Simulation summary

compound, space group, functional, remark, enthalpy of mixing ΔH_mix from the P4/mmm end members Pb₅MgSe₃S₃ and Pb₅MgTe₃Se₃ [meV atom⁻¹]
Pb₁₀Mg₂Te₃Se₆S₃, I4/mmm, HSE06 hybrid DFT, doubtful: the cell and its end members may not have kept one structure, 10.40
Pb₅MgTeSe₃S₂, I4mm, HSE06 hybrid DFT, doubtful: the cell and its end members may not have kept one structure, 10.43